Simulation summary

| formula | case | theory | remark | result |
|---|---|---|---|---|
| TiN(100), N→O substituted (2.8 nm⁻²), from the bare surface | recoil ejection of TiO2 from the surface, E_kick = 16.18 eV away from the surface along its normal, on TiO2 as a whole incl. bridging ligands, single run, 3 Ti-N and 8 O-Ti anchoring bonds, Ti 0.22 Å below the topmost atom, 0.71 nm² cell, 0 K | r²SCAN molecular dynamics | - | gain in potential energy (at 90.34 fs) 10.94 eV; gain in potential energy (at 116.22 fs) 12.92 eV; gain in potential energy (at 145.8 fs) 11.03 eV; gain in potential energy (at 181.32 fs) 10.55 eV |
| β-Si3N4(0001) surface with 6.0 OH and 6.0 NH groups per nm² | surface O atom (bonded to H and Si, and to Ga of the adsorbate; donating an H bond to N; level with the adsorbate-free surface's top heavy atom) beside intact adsorbed GaEt3, surface coverage 0.67 nm⁻² | r²SCAN ΔSCF on r²SCAN+rVV10 geometries | its lab check passed, but had no case like this; the surface is metastable, as it has a lower form | core-level O 1s binding energy (from the vacuum level of the adsorbate-free surface, calibrated to one measured line) 537.98 eV |